At the r²SCAN level, Ca₄AsCl₅ [Cmmm, no. 65] shows a shear modulus of elasticity of 16 GPa and a Young's modulus E of 42 GPa. According to PBEsol, paramelaconite (Cu₄O₃) has a formation energy of -0.5 eV/atom.